DFT results

r²SCAN+rVV10 predicts that NbBr4Cl (space group P-1) has a V/N of 29.9 Å³ per atom. r2SCAN meta-GGA gives Mn3Al (space group I4/mmm) a V/N of 13.4 Å³ per atom. r²SCAN+rVV10 predicts that In4Se3S2 (space group C2/m) has a V/N of 25.8 Å³ per atom. r2SCAN meta-GGA gives Co4Ni5 (space group I4/mmm) a V/N of 10.6 Å³ per atom. r²SCAN+rVV10 gives SnSbTe3 (space group P21/m) a V/N of 32.4 Å³ per atom. vdW-DF3-opt2 gives Lu(SH)S (space group Cmc21) a V/N of 21.4 Å³ per atom. r²SCAN+rVV10 gives Cu2SiTe2S (space group Imm2) a V/N of 22.5 Å³ per atom. r2SCAN meta-GGA gives Th3Ni4Si4 (space group Immm) a V/N of 17.7 Å³ per atom.